MoGa2Si (space group Cmcm) by r²SCAN -> cell volume per atom 15.9 A^3/atom
V2AlAs3 (space group P21, No. 4) by r2SCAN+rVV10 -> theoretical energy gap 0.00 eV